With AMSET without the carriers' screening of phonons (r2SCAN's bands fitted to HSE06's, with spin-orbit coupling), we obtain for BiSb3Te6 (R3m) an intrinsic hole–polar-phonon scattering rate at 900 K of 115.1 per ps.
Calculations on Tl2BiSbTe4 (P2/m) (temperature: 900, carriers: holes, doping: 19) with DFT-r2SCAN yield an intrinsic hole–polar-phonon scattering rate at 900 K of 134.4 per ps, a DP constant for holes of 4.8 eV and an ion-clamped dielectric constant passed to AMSET of 26.2.